Calculated properties

Nb₄S₃Te₅ (Pm, monoclinic) / r2SCAN+D3(BJ) / mean distance from the Nb site to its 8 nearest neighbours: 2.870 Å
W₂Nb₂SeTe₇ (Pm, monoclinic) / rev-vdW-DF2 / mean distance from the Nb site to its 8 nearest neighbours: 2.824 Å
W₃NbSe₂Te₆ (Pm, monoclinic) / r2SCAN+D3(BJ) / mean distance from the Nb site to its 8 nearest neighbours: 2.794 Å
Nb₃Mo₅ (C2/m, monoclinic) / GGA-PBEsol / mean distance from the Nb site to its 8 nearest neighbours: 2.755 Å